First-principles data

| Formula | Symmetry | Case | Method | Remark | Result |
|---|---|---|---|---|---|
| Ca2B2SiO7 | P-421m | (100) surface, 7.1 Å film | MACE-MPA-0 (machine-learned potential) | - | γ_surf 0.90 J/m^2 |
| Al3 Ir1 Ru2 Sc3 | P-62m, #189 | point defect V_Ru[0], 27-site supercell | rSCAN | - | DOS within ~0.4 eV of E_F 0.633 states/eV per atom |
| Ge1 Sc4 Si1 Zn6 | Fmm2, #42 | - | vdW-DF3-opt2 | - | formation energy per atom -0.51 eV/atom |
| Ga4 Pd1 Sc5 | P4/mmm, #123 | (110) facet, 9.4 Å thick | DFT-PBEsol | - | work function 3.79 eV |
| BC₄CuN₄ | P4̄3m, no. 215 | zinc-on-boron substitution, 1/4 substitution | DFT-PBEsol | - | theoretical maximum gap around the Fermi energy 3.253 eV; theoretical energy of the lowest unoccupied state relative to the highest occupied state 0.000 eV |
| F6 Ir1 K1 | R-3m, #166 | (11-20) facet, 3.8 Å thick | DFT (LDA) | doubtful: it includes the strain energy of another functional's geometry | γ_surf 0.23 J/m^2 |
| Fe1 I1 Na1 O6 | P312, #149 | (11-20) facet, 5.0 Å thick | DFT-HSE06 | - | theoretical energy gap 2.95 eV |
| Hf3 O12 Y4 | P-1, #2 | - | r²SCAN+rVV10 | doubtful | electron band mass 1.47 mₑ |
| MgTa4Rh5 | P4/mmm | (110) surface, 8.2 Å film | DFT-r2SCAN | - | work function 4.51 eV |
| Mo2 S1 Se1 Te2 | - | point defect V_Te[0] (site 2 of 2) in a sheet, 36-site supercell | r²SCAN+D3(BJ) | doubtful | ionization energy 5.35 eV |
| Nb1 O1 | Pm-3m, #221 | point defect Al_Nb, 1 out of 12 | DFT-HSE06 | - | DOS within ~0.4 eV of E_F 0.218 states/eV per atom |
| V5W2Cr | I4/mmm | (100) surface, 6.3 Å film | HISS | - | theoretical energy gap 0.00 eV |
| Ge4 Pd2 Sr3 | - | (110)-oriented film, with a thickness of about 8 Å, orientation given in the ordered crystal's own axes | DFT-PBEsol | - | work function 3.46 eV |
| C2 S2 Sc3 Y1 | P3m1, #156 | point defect C_S[0] (next to 3 Sc and 3 Y), relative to the pure elements, supercell of 32 atoms | r²SCAN+rVV10 | - | ΔE_f 6.64 eV |
| Y2ZrP3 | I4/mmm | (100) surface, 7.7 Å film | HSEsol+SOC | doubtful: it includes the strain energy of another functional's geometry | γ_surf 1.63 J/m^2 |
| As4 Cu2 Fe2 Sr3 | P-3m1, #164 | - | TASK | - | DOS within ~0.4 eV of E_F 0.317 states/eV per atom; spin polarisation of the electronic states near the Fermi level -21.68 %; maximum atom-resolved spin moment 3.291 Bohr magnetons |
| Bi1 Cs1 S1 Te1 | R3m, #160 | (11-20) facet, 6.5 Å thick | DFT-r2SCAN | - | ionization energy 4.85 eV |
| Sb3 Ti5 | I4/mcm, #140 | (101) facet, 9.6 Å thick | DFT-r2SCAN | - | γ_surf 0.95 J/m^2 |
| Mn3 Si4 | I4/mmm, #139 | - | DFT-r2SCAN | - | DOS within ~0.4 eV of E_F 0.390 states/eV per atom; spin polarisation of the electronic states near the Fermi level -55.47 %; maximum atom-resolved spin moment 0.880 Bohr magnetons |
| Cd5 S4 Se1 | R-3m, #166 | (11-20) facet, 7.7 Å thick | DFT-HSE06 | - | theoretical energy gap 1.09 eV |
| RbMo3Se3 | P63/m | (0001) surface, 8.9 Å film | HISS+SOC | - | electron affinity 4.12 eV |
| Bi2 Hf4 P1 Sb1 | P-3m1, #164 | - | SOGGA | - | DOS within ~0.4 eV of E_F 0.317 states/eV per atom |
| Fe3 Ta2 V1 | R-3m, #166 | neutral vanadium antisite on the iron site, relative to the pure elements, supercell of 24 atoms | optPBE-vdW | doubtful: it includes the strain energy of another functional's geometry | ΔE_f 0.10 eV |
| LaScAgGa | F-43m | (110) surface, 7.6 Å film | DFT-r2SCAN | - | mean nearest-neighbour (NN) spacing 2.982 Å; film thickness (nucleus to nucleus) 5.517 Å; min. internuclear distance 2.917 Å |
| TiRuAl5 | P4/mmm | Zr substituting for Ti, 1 in 4 | DFT-r2SCAN | - | length of lattice vector a 4.129 Å; c 6.672 Å; mean dopant–neighbour distance over the 12 closest atoms 2.901 Å; volume change per atom 1.469 % |
| Hf2 Se3 Te1 | C2/m, #12 | point defect I_Te, 1 out of 4 | MVS | - | DOS within ~0.4 eV of E_F 0.242 states/eV per atom |
| Ca2MnPd3As4 | P-4m2 | neutral Pd-on-As antisite (site 2 of 3), 30-atom cell | BEEF-vdW | - | DOS within ~0.4 eV of E_F 0.461 states/eV per atom; spin polarisation of the electronic states near the Fermi level 10.34 %; cell spin magnetic moment 11.07 Bohr magnetons; maximum atom-resolved spin moment 3.683 Bohr magnetons |
| lithium niobate-type ZnGeO3 | - | - | rigid-ion Morse (force field) | - | elastic modulus C44 112.0 GPa; ν_H 0.278; aggregate compressional wave velocity V_P 7.825 km s⁻¹; polycrystalline transverse sound velocity 4.340 km s⁻¹; Debye temperature from elastic wave velocities 680.9 K |
| Ni1 Pt1 V6 | Pm-3, #200 | point defect Vac_Pt[0], 32-site supercell | DFT-r2SCAN | - | average outward movement of the atoms coordinating the defect site -0.070 Å; maximum displacement of a host atom from its unrelaxed position 0.074 Å |
| Ag3 Al6 Zn1 | P-3m1, #164 | - | DFT-r2SCAN | - | length of lattice vector a 2.928 Å; c 21.84 Å |
| B3 In1 P4 | P-4m2, #115 | point defect Se_P (next to 4 B), 6.25% Se doping | DFT-PBEsol | - | DOS within ~0.4 eV of E_F 0.166 states/eV per atom |
| Ga2 O9 Sr3 Ta1 | P-3m1, #164 | point defect V_Ga[0], relative to the pure elements, supercell of 30 atoms | DFT-PBEsol | - | ΔE_f 9.99 eV |